Computed values

When B4P3Sb (Amm2) (+0.75% uniaxial strain along [001]) is calculated with GFN1-xTB (tight binding), the energy relative to the unstrained cell is 0.520 meV/atom and the uniaxial stress, positive in tension is 1.701 GPa. When w-BN (+2.4% uniaxial strain along [11-20]) is calculated with PET-MAD-S 1.6 (machine-learned potential), the energy relative to the unstrained cell is 9.029 meV/atom and the uniaxial stress, positive in tension is 19.89 GPa. When Ga6InAs5Sb2 (Imm2) (-1% biaxial strain in the (001) plane) is calculated with PET-OMAD-S (machine-learned potential), the energy relative to the unstrained cell is 1.323 meV/atom and the mean in-plane stress, positive in tension is -0.858 GPa. We ran r2SCAN+rVV10 on SrNiTeO6 (P312) (+3.6% biaxial strain in the (0001) plane, other dimensions held) and found that its energy relative to the unstrained cell is 34.11 meV/atom and its mean in-plane stress, positive in tension is 10.80 GPa. We ran GGA-PBEsol on zircon-type VLuO4 (+2.4% uniaxial strain along [001], other dimensions held) and found that its energy relative to the unstrained cell is 6.742 meV/atom and its uniaxial stress, positive in tension is 6.867 GPa. We ran MS0 on NiAs-type MgSe (-0.75% biaxial strain in the (0001) plane) and found that its energy relative to the unstrained cell is 1.242 meV/atom and its mean in-plane stress, positive in tension is -1.208 GPa. We ran PET-OMAD-S (machine-learned potential) on intermetallic LuTi2Ga4 (I4/mmm) (+3.6% uniaxial strain along [001], other dimensions held) and found that its energy relative to the unstrained cell is 8.027 meV/atom and its uniaxial stress, positive in tension is 4.253 GPa. When intermetallic Ca2Mg3Pd2 (C2/m) (+2% biaxial strain in the (001) plane, other dimensions held) is calculated with PET-OMat-S (machine-learned potential), the energy relative to the unstrained cell is 5.377 meV/atom and the mean in-plane stress, positive in tension is 1.766 GPa. We ran DFT-LDA on ordered Sr0.5Ca0.5O2 (C2) (-3% biaxial strain in the (001) plane) and found that its energy relative to the unstrained cell is 12.37 meV/atom and its mean in-plane stress, positive in tension is -5.169 GPa. We ran PET-OMAD-S (machine-learned potential) on ordered Sn0.25Ge0.75 (P-4m2) (+0.5% biaxial strain in the (001) plane) and found that its energy relative to the unstrained cell is 0.316 meV/atom and its mean in-plane stress, positive in tension is 0.403 GPa. We ran r²SCAN on diamond (C) (+1.2% uniaxial strain along [111]) and found that its energy relative to the unstrained cell is 3.030 meV/atom and its uniaxial stress, positive in tension is 14.16 GPa. When the rubidium potassium sodium arsenide RbK3Na2As2 (P3m1) (-3% uniaxial strain along [11-20], other dimensions held) is calculated with PET-OMat-S (machine-learned potential), the energy relative to the unstrained cell is 3.156 meV/atom and the uniaxial stress, positive in tension is -1.005 GPa. When GaIn4P2Sb3 (R3m) (+2.4% biaxial strain in the (0001) plane) is calculated with GGA-PBEsol, the energy relative to the unstrained cell is 10.70 meV/atom and the mean in-plane stress, positive in tension is 2.321 GPa. When wurtzite CdS (P63mc) (+1% uniaxial strain along [0001]) is calculated with PET-OMat-S (machine-learned potential), the energy relative to the unstrained cell is 0.500 meV/atom and the uniaxial stress, positive in tension is 0.626 GPa. We ran mBEEF on ZnO (F-43m) (+2.4% uniaxial strain along [001]) and found that its energy relative to the unstrained cell is -0.333 meV/atom and its uniaxial stress, positive in tension is 0.346 GPa. When BiIn2SbSe4 (P2/m) (+1.6% biaxial strain in the (001) plane, other dimensions held) is calculated with r²SCAN (remark: doubtful), the energy relative to the unstrained cell is 4.423 meV/atom. When fluorite-type CoSi2 (Fm-3m) (-1% uniaxial strain along [111]) is calculated with CHGNet 0.3.0 (machine-learned potential), the energy relative to the unstrained cell is 0.368 meV/atom and the uniaxial stress, positive in tension is -0.688 GPa. We ran mBEEF on half-Heusler PtTiGe (F-43m) (-3% biaxial strain in the (110) plane) and found that its energy relative to the unstrained cell is 28.08 meV/atom and its mean in-plane stress, positive in tension is -10.34 GPa. We ran PET-OMat-S (machine-learned potential) on hexagonal CdTe (+1.5% biaxial strain in the (11-20) plane) and found that its energy relative to the unstrained cell is 2.741 meV/atom and its mean in-plane stress, positive in tension is 0.809 GPa. We ran GGA-PBEsol on Rh2O3(II)-type In2O3 (+1.5% biaxial strain in the (001) plane) and found that its energy relative to the unstrained cell is 4.816 meV/atom and its mean in-plane stress, positive in tension is 4.104 GPa. We ran GGA-PBEsol on the barium hafnium vanadium oxide BaHfV2O8 (P-3m1) (+1% biaxial strain in the (10-10) plane) and found that its energy relative to the unstrained cell is 1.010 meV/atom and its mean in-plane stress, positive in tension is 0.979 GPa. We ran PET-OMAD-S (machine-learned potential) on the titanium tungsten vanadium carbide TiWVC3 (P3m1) (+0.5% biaxial strain in the (10-10) plane) and found that its energy relative to the unstrained cell is 0.685 meV/atom and its mean in-plane stress, positive in tension is 2.365 GPa. We ran GGA-PBEsol on ZnMgSSe (R3m) (-1.6% biaxial strain in the (10-10) plane) and found that its energy relative to the unstrained cell is 3.869 meV/atom and its mean in-plane stress, positive in tension is -1.558 GPa. When Y2CBr2 (R-3m) (+2.4% shear strain between [11-20] and [0001]) is calculated with rVV10, the energy relative to the unstrained cell is 0.456 meV/atom and the shear stress is 0.252 GPa. We ran r²SCAN on intermetallic Ba2Au2Sn (Immm) (+3% biaxial strain in the (100) plane) (remark: doubtful) and found that its energy relative to the unstrained cell is 10.19 meV/atom. We ran r²SCAN on zinc-blende GaN (F-43m) (+1.2% biaxial strain in the (110) plane) and found that its energy relative to the unstrained cell is 4.303 meV/atom and its mean in-plane stress, positive in tension is 4.985 GPa. When ZrTl2Cl4IBr (Cm) (+1.5% biaxial strain in the (001) plane) is calculated with vdW-DF3-opt1, the energy relative to the unstrained cell is 1.204 meV/atom and the mean in-plane stress, positive in tension is 0.481 GPa. When CdPb3SSe3 (Imm2) (-1% biaxial strain in the (001) plane) is calculated with r2SCAN+rVV10, the energy relative to the unstrained cell is 2.442 meV/atom and the mean in-plane stress, positive in tension is -1.484 GPa. When Sb2Se2Te (R-3m) (-1% uniaxial strain along [11-20]) is calculated with DFT-LDA, the energy relative to the unstrained cell is 0.565 meV/atom and the uniaxial stress, positive in tension is -0.659 GPa. When K2NiF4-type Ca2SiO4 (+1% biaxial strain in the (100) plane) is calculated with GGA-PBEsol, the energy relative to the unstrained cell is 2.136 meV/atom and the mean in-plane stress, positive in tension is 3.197 GPa. We ran GGA-PBEsol on TaNbBi2 (Pmm2) (-2% biaxial strain in the (010) plane) (remark: doubtful: it relaxed to a cell whose proportions differ from the given one's by over 8%) and found that its energy relative to the unstrained cell is 6.759 meV/atom and its mean in-plane stress, positive in tension is -2.258 GPa. When ε-FeSi (P213) (+3% biaxial strain in the (001) plane, other dimensions held) is calculated with GGA-PBEsol, the energy relative to the unstrained cell is 30.61 meV/atom and the mean in-plane stress, positive in tension is 14.26 GPa.